First-principles data

PET-OMat-S (machine-learned potential) predicts that K₃In₂I₅ in #139 has a bulk modulus B of 11 GPa.

r²SCAN predicts that InGa₃P₂Sb₂ in #115 (remark: without LO-TO splitting) has a top zone-centre optical mode of 328 cm-1.